We ran PBE+D3(BJ) on a freestanding sheet of Sb2 Se2 Sn1 Te2 [R3m] (1 layer) and found that its mean nearest-neighbour distance is 2.928 Å, its out-of-plane distance between the outermost atoms is 10.61 Å and its a is 4.177 Å.
When the (0001) surface of LiFe6Ge4 [R-3m] (12.7 Å film) is calculated with GGA-PBEsol, the mean nearest-neighbour distance is 2.431 Å, the height difference between the highest and lowest nuclei in the film is 11.53 Å and the shortest interatomic distance is 2.412 Å.
When the (100) surface of KC [Immm] (4.7 Å film) is calculated with GGA-PBEsol, the mean nearest-neighbour distance is 2.074 Å, the height difference between the highest and lowest nuclei in the film is 2.273 Å and the shortest interatomic distance is 1.265 Å.
When Ge2 Ni1 Ti1(100) [Pmn21] (7.7 Å film) is calculated with r2SCAN meta-GGA, the mean nearest-neighbour distance is 2.456 Å, the height difference between the highest and lowest nuclei in the film is 6.128 Å and the shortest interatomic distance is 2.335 Å.
When Al1 In1 N1 Sb1(11-20) [P3m1] (3.9 Å film) is calculated with GGA-PBEsol, the mean nearest-neighbour distance is 2.065 Å, the height difference between the highest and lowest nuclei in the film is 3.288 Å and the shortest interatomic distance is 1.785 Å.
When the (11-20) surface of 15R-ZnS [R3m] (5.7 Å film) is calculated with GGA-PBEsol, the mean nearest-neighbour distance is 2.262 Å, the height difference between the highest and lowest nuclei in the film is 4.071 Å and the shortest interatomic distance is 2.233 Å.
We ran GGA-PBEsol on Fe2 O5 Sr3(010) [Immm] (3.8 Å film) and found that its mean nearest-neighbour distance is 2.059 Å, its height difference between the highest and lowest nuclei in the film is 2.872 Å and its shortest interatomic distance is 1.856 Å.
We ran GGA-PBEsol on the (110) surface of V2RuFe [P4/mmm] (6.2 Å film) and found that its mean nearest-neighbour distance is 2.433 Å, its height difference between the highest and lowest nuclei in the film is 4.207 Å and its shortest interatomic distance is 2.287 Å.
We ran GGA-PBEsol on Ga2 In1 O6 Sc1(10-10) [P-3m1] (8.6 Å film) and found that its mean nearest-neighbour distance is 1.949 Å, its height difference between the highest and lowest nuclei in the film is 7.984 Å and its shortest interatomic distance is 1.816 Å.
We ran GGA-PBE on In3 P2 Sb1(100) [I-4m2] (8.8 Å film) and found that its mean nearest-neighbour distance is 2.613 Å, its height difference between the highest and lowest nuclei in the film is 7.263 Å and its shortest interatomic distance is 2.542 Å.
When Hg2 Se1 Te2 Zn1(100) [I-4m2] (9.0 Å film) is calculated with GGA-PBE, the mean nearest-neighbour distance is 2.656 Å, the height difference between the highest and lowest nuclei in the film is 7.208 Å and the shortest interatomic distance is 2.625 Å.
We ran GGA-PBEsol on a (100) slab of O4 Ti1 Zr1 (about 10 Å thick, with Se for the outermost O) and found that its mean nearest-neighbour distance is 1.965 Å, its out-of-plane distance between the outermost atoms is 11.09 Å and its distance from a substituted site to the nearest host atom in the film is 2.577 Å.
When the (110) surface of B2 CoFe [Pm-3m] (10.0 Å film) is calculated with GGA-PBE, the mean nearest-neighbour distance is 2.425 Å, the height difference between the highest and lowest nuclei in the film is 8.077 Å and the shortest interatomic distance is 2.365 Å.
We ran GGA-PBEsol on MnP-type NiSi(110) (5.6 Å film) and found that its mean nearest-neighbour distance is 2.190 Å, its height difference between the highest and lowest nuclei in the film is 4.788 Å and its shortest interatomic distance is 2.137 Å.
When a freestanding sheet of Nb1 S2 Se2 W1 [Cm] (2 layers) is calculated with PBE+D3(BJ), the mean nearest-neighbour distance is 2.462 Å, the out-of-plane distance between the outermost atoms is 9.342 Å and the mean interlayer d-spacing is 6.054 Å.
When W(111) [Im-3m] (3.6 Å film) is calculated with GGA-PBEsol, the mean nearest-neighbour distance is 2.487 Å, the height difference between the highest and lowest nuclei in the film is 2.316 Å and the shortest interatomic distance is 2.316 Å.
We ran GGA-PBE on a (110)-oriented surface of stishovite (SiO2) [P42/mnm] (6.0 Å film) and found that its mean nearest-neighbour distance is 1.709 Å, its height difference between the highest and lowest nuclei in the film is 5.537 Å and its shortest interatomic distance is 1.668 Å.
We ran GGA-PBEsol on Mo1 Ru1(11-20) [P-6m2] (6.8 Å film) and found that its mean nearest-neighbour distance is 2.580 Å, its height difference between the highest and lowest nuclei in the film is 5.291 Å and its shortest interatomic distance is 2.552 Å.
When Hg2 S1 Te1(11-20) [R3m] (6.6 Å film) is calculated with r2SCAN meta-GGA, the mean nearest-neighbour distance is 2.593 Å, the height difference between the highest and lowest nuclei in the film is 5.080 Å and the shortest interatomic distance is 2.485 Å.
We ran r²SCAN+rVV10 on a freestanding sheet of Ge2 S5 Sb2 [P-3m1] (1 layer) and found that its mean nearest-neighbour distance is 2.670 Å, its out-of-plane distance between the outermost atoms is 12.71 Å and its a is 3.844 Å.
When Cd1 Co1 Te2 [R3m] is calculated with GGA-PBEsol (remark: not the ground state; doubtful), the mean nearest-neighbour distance is 2.567 Å and the shortest interatomic distance is 2.483 Å.
We ran GGA-PBEsol on a freestanding sheet of As1 C2 P1 Te1 and found that its mean nearest-neighbour distance is 1.987 Å, its out-of-plane distance between the outermost atoms is 6.573 Å, its a is 3.057 Å, its b lattice parameter is 5.301 Å, its average distance from As to its 3 nearest neighbors is 2.023 Å and its average distance from P to its 3 nearest neighbors is 1.866 Å.
When Fe1 Ni2 Pt1(110) [Imma] (6.3 Å film) is calculated with GGA-PBEsol, the mean nearest-neighbour distance is 2.495 Å, the height difference between the highest and lowest nuclei in the film is 4.281 Å and the shortest interatomic distance is 2.469 Å.
When Al1 In2 P3(10-10) [P-3m1] (13.2 Å film) is calculated with GGA-PBE, the mean nearest-neighbour distance is 2.543 Å, the height difference between the highest and lowest nuclei in the film is 13.55 Å and the shortest interatomic distance is 2.338 Å.
When the (100) surface of Mn2FeSn [Ama2] (4.3 Å film) is calculated with GGA-PBE, the mean nearest-neighbour distance is 2.563 Å, the height difference between the highest and lowest nuclei in the film is 2.979 Å and the shortest interatomic distance is 2.346 Å.
When a freestanding sheet of Te5 Zr1 [Cmcm] (1 layer) is calculated with r²SCAN+D3(BJ), the mean nearest-neighbour distance is 2.886 Å, the out-of-plane distance between the outermost atoms is 5.415 Å, the a is 4.033 Å and the b lattice parameter is 13.72 Å.
When C1 Hf2 N3 V2(010) [C2/m] (7.7 Å film) is calculated with GGA-PBEsol, the mean nearest-neighbour distance is 2.005 Å, the height difference between the highest and lowest nuclei in the film is 6.209 Å and the shortest interatomic distance is 1.877 Å.
When hexagonal Laves phase HfAl2(10-10) (4.5 Å film) is calculated with r2SCAN meta-GGA, the mean nearest-neighbour distance is 2.699 Å, the height difference between the highest and lowest nuclei in the film is 3.313 Å and the shortest interatomic distance is 2.495 Å.
We ran PBE+D3(BJ) on a freestanding sheet of Br1 Hg2 P1 [R3m] (2 layers) and found that its mean nearest-neighbour distance is 2.579 Å, its out-of-plane distance between the outermost atoms is 11.40 Å and its mean interlayer d-spacing is 7.353 Å.
When the (100) surface of Au3Bi [Pmmn] (4.6 Å film) is calculated with GGA-PBEsol, the mean nearest-neighbour distance is 2.784 Å, the height difference between the highest and lowest nuclei in the film is 2.534 Å and the shortest interatomic distance is 2.749 Å.
When Al1 O3 Sc1(11-20) [R3c] (10.2 Å film) is calculated with GGA-PBE, the mean nearest-neighbour distance is 1.900 Å, the height difference between the highest and lowest nuclei in the film is 9.303 Å and the shortest interatomic distance is 1.811 Å.
When 4H-Cu(0001) (10.4 Å film) is calculated with GGA-PBEsol, the mean nearest-neighbour distance is 2.511 Å, the height difference between the highest and lowest nuclei in the film is 8.197 Å and the shortest interatomic distance is 2.510 Å.